DFT results

TiIn₃ intermetallic (#139) | r²SCAN | volume: 21.0 Å³ per atom
L12 TiAl3 (Pm-3m), In substituting for Al, 1 in 24 | HSE06 | density of states within about 0.4 eV of the Fermi level: 0.445 states/eV per atom
β-RbSiH₃, neutral hydrogen vacancy (V_H) (site 2 of 2), cell size N_atoms = 30 | TASK | net spin moment of the cell: 0.998 μB | largest spin moment on one atom: 0.208 μB
Y₃FeAl₃Sn₂ intermetallic (#189) | HSE06 | computed band gap: 0.00 eV
VNi₁₂Ga₃ intermetallic (#123) | MVS | density of states within about 0.4 eV of the Fermi level: 0.711 states/eV per atom | spin polarisation near the Fermi level: -45.75 % | largest spin moment on one atom: 0.381 μB
Y₂CuGa intermetallic (#123), tin incorporated on the gallium sublattice (Sn_Ga), substitution level 1/8 | HSE06 | density of states within about 0.4 eV of the Fermi level: 0.501 states/eV per atom
Zr₃Ru₂NiGa₃ intermetallic (#189) | PET-OMat-S (machine-learned potential) | shear modulus (Hill average): 55.75 GPa | Young's modulus (Hill average): 148.0 GPa | elastic constant C11: 205.9 GPa | elastic constant C12: 104.0 GPa | elastic constant C13: 118.0 GPa | elastic constant C33: 195.6 GPa
CaGeO₃ (#15), (001) facet, 10.7 Å slab | rigid-ion Morse (force field) | surface energy: 1.14 J/m²
Hf6InSb (Pm-3) | PBEsol | density of states within about 0.4 eV of the Fermi level: 1.071 states/eV per atom
Cd2Be4Se5S (P1) | r²SCAN | hole mass (harmonic mean over directions): 0.448 m_e | energy of mixing from CdBe2S3 and CdBe2Se3 in the Cc structure: 4.628 meV/atom
V₃Mn₄Ga intermetallic (#47), mercury incorporated on the gallium sublattice (Hg_Ga), substitution level 1/4 | optPBE-vdW (remark: doubtful: the result may owe much to the strain of another method's geometry) | density of states within about 0.4 eV of the Fermi level: 0.800 states/eV per atom | spin polarisation near the Fermi level: -6.88 % | net spin moment of the cell: 12.63 μB | largest spin moment on one atom: 2.089 μB
Ba2MgS2I2 (I4/mmm), (100) surface, 5.0 Å film | HISS | electron affinity: 2.28 eV